HSE06 predicts that interstitial Cu atom in the vicinity of the a-SiO2/a-InGaZnO4 interface (on the a-InGaZnO4 side, 0.2 Å from interface 2, bonds to O: 4 at charge +3, 2 at charge +1) (remark: one site in one model; the glass itself may hold the carrier; not converged with the cell's size; includes rebonding) has a vertical level above valence band of amorphous InGaZnO4 (charge +1 to +2) of 0.15 eV, a relaxation energy after the vertical transition (charge +1 to +2) of 2.01 eV and a mass-weighted displacement ΔQ between the charge states (+2/+1) of 19.5 amu^½ Å.